| Compound | Space group | Theory | Result |
|---|---|---|---|
| LaPbP | P-6m2 | AM05 | density of states within about 0.2 eV of the Fermi level 0.505 states/eV per atom; mean Fermi velocity 5.696 10⁵ m/s |
| Co2WTeO8 | P2 | SevenNet-l3i5 (machine-learned potential) | bulk modulus 132 GPa |